DFT results

Compound & System & Theory & Remark & d$_{min}$(Ge_ads···N_surf), nonbonded [Å] & Largest Ge-H bond length change upon adsorption [Å] \\
\hline
GeH$_4$ adsorption on AlN(0001) covered by NH$_2$ on 0.75 and NH$_3$ on 0.25 of the top Al atoms & coverage 1.00 per nm², intact & r²SCAN+rVV10 & the slab has an unscreened polarization field & 3.39 & 0.006 \\